| Compound | Symmetry | Method | Remark | ΔHf [eV atom⁻¹] |
|---|---|---|---|---|
| trigonal PbAs2CSe5 | No. 156 | PET-OMat-S (machine-learned potential) | doubtful: it includes the strain energy of another functional's geometry | 0.39 |
| orthorhombic Ir2NiCoAl8 | No. 21 | PBEsol | - | -0.52 |
| InGaAlP3 | P63mc | LDA | doubtful: it includes the strain energy of another functional's geometry | -0.37 |
| monoclinic V3Mn2SbAs3 | No. 10 | PBE | - | -0.32 |
| orthorhombic WTi2VO8 | No. 47 | PBEsol | doubtful: it includes the strain energy of another functional's geometry | -2.62 |
| orthorhombic SnPbS2 | No. 31 | SevenNet-0 (machine-learned potential) | doubtful: it includes the strain energy of another functional's geometry | -0.48 |
| tetragonal HfSnO4 | No. 88 | rSCAN | doubtful: it includes the strain energy of another functional's geometry | -2.83 |
| rhombohedral Cu2TaNbO6 | No. 146 | MACE-MPA-0 (machine-learned potential) | - | -2.05 |
| Sb2AlNP2 | P3m1 | PBE | doubtful: it includes the strain energy of another functional's geometry | 0.23 |
| CoMn | C2/m | PBE | - | 0.08 |
| tetragonal TlAlSb2 | No. 115 | LDA | - | 0.03 |
| cubic RuNi2 | No. 225 | PBE | - | 0.74 |
| triclinic AgAlPt2F12 | No. 2 | PET-MAD-S 1.6 (machine-learned potential) | - | -2.06 |
| tetragonal Au2CdSnS4 | No. 121 | PET-OMat-S+D3(BJ) (machine-learned potential) | - | -0.26 |
| tetragonal KSnI2Br | No. 123 | AM05 | - | -1.13 |
| hexagonal TaNbCN | No. 174 | vdW-DF-cx | doubtful: it includes the strain energy of another functional's geometry | -0.81 |